DFT results

| crystal | symmetry | functional | remark | static permittivity | lab value |
|---|---|---|---|---|---|
| orthorhombic B$_{3}$P$_{2}$Sb | No. 44 | GGA-PBEsol | doubtful | 10.9 | - |
| LaLu3Se4F4 | Imm2 | r²SCAN | - | 24.8 | - |
| tetragonal magnesium monosulfide | No. 136 | GGA-PBEsol | - | 6.5 | MgS (rock salt, Fm-3m): static permittivity 11 |
| tetragonal RbNa$_{2}$SbO$_{4}$ | No. 121 | r²SCAN+D3(BJ) | - | 6.0 | - |